Computed values

RaIr2As2 (space group I4/mmm); r²SCAN; DOS at E_F with SOC: 0.54 per eV per atom
Ca3Au4Ga4 (space group Immm); r²SCAN; DOS at E_F with SOC: 0.42 per eV per atom
Ta4Nb3 (space group R-3m); r²SCAN; DOS at E_F with SOC: 1.28 per eV per atom; cohesive energy with SOC: 7.02 eV per atom
LaAu4Zn2Al (space group R-3m); r²SCAN; DOS at E_F with SOC: 0.34 per eV per atom
Co3Bi2Se2 (space group C2/m); r²SCAN+rVV10; DOS at E_F with SOC: 0.44 per eV per atom
Sr2Rh3CuSn4 (space group P-4m2); r²SCAN; DOS at E_F with SOC: 0.55 per eV per atom
ScMgNiIr (space group F-43m); r²SCAN; DOS at E_F with SOC: 0.30 per eV per atom; cohesive energy with SOC: 4.74 eV per atom
TaMoSb (space group P4/nmm); r²SCAN+rVV10; DOS at E_F with SOC: 0.54 per eV per atom
Y4Ta2Ge3C3 (space group C2/c); r²SCAN; DOS at E_F with SOC: 0.32 per eV per atom
HfTi2Ni2Pd2As4 (space group Pm); r²SCAN; DOS at E_F with SOC: 0.16 per eV per atom
La2Mg4RhAu (space group Amm2); r²SCAN; DOS at E_F with SOC: 0.52 per eV per atom
NiZnSn (space group P4/nmm); r²SCAN; DOS at E_F with SOC: 0.50 per eV per atom
Zr4PtAu (space group P4/mcc); r²SCAN; DOS at E_F with SOC: 0.98 per eV per atom
Li3AmS3 (space group R-3); r²SCAN; DOS at E_F with SOC: 0.56 per eV per atom
Ba2LaIn2Bi4 (space group C2/m); r²SCAN+rVV10; DOS at E_F with SOC: 0.41 per eV per atom
VPt7Ge2 (space group I4/mmm); r²SCAN; DOS at E_F with SOC: 0.48 per eV per atom